Calculated properties

r2SCAN predicts that La3SiN(101) surface (space group Pnma) has a specific surface energy of 0.78 J/m2. r2SCAN predicts that L21 Co2MnSi(111) surface has a specific surface energy of 2.81 J/m2. r2SCAN+rVV10 gives Li2ZnGe(331) surface (space group F-43m) (remark: may be polar) a specific surface energy of 0.87 J/m2. r2SCAN predicts that the (01-12) surface of Pd20Te7 (space group R-3) has a specific surface energy of 0.84 J/m2. r2SCAN predicts that Ir3Sn4(100) surface (space group Pnma) has a specific surface energy of 0.90 J/m2. PBEsol predicts that CuPt5S8(211) surface (space group F-43m) (remark: perhaps lowered by a distortion) has a specific surface energy of 0.84 J/m2. r2SCAN+rVV10 predicts that the (01-12) surface of Mg5Ta3N8 (space group R-3m) has a specific surface energy of 1.52 J/m2. r2SCAN gives the (110) surface of Ca4Ta6O19 (space group I23) a specific surface energy of 1.04 J/m2.